Calculated properties

DFT-PBEsol predicts that Cu impurity at the bcc-Mo Σ13(510)[001] STGB (one solute atom per 0.76 nm²) (remark: the same calculation in r2SCAN missed its lab check) has a segregation energy from a substitutional site in bulk Mo (negative if bound) (most stable site) of -0.93 eV. DFT-PBEsol gives Ta at the Mo(110)/TiN(111) coincidence interface with N-terminated TiN (one solute atom per 0.98 nm², matched at 14:13 surface cells, rotated by 0.8°, TiN strained by 0.2% and -2.7%) (remark: not checked against measurements; an idealized interface, with no sites tried inside the TiN) a segregation energy from a substitutional site in bulk Mo (negative if bound) (most stable site) of -0.54 eV.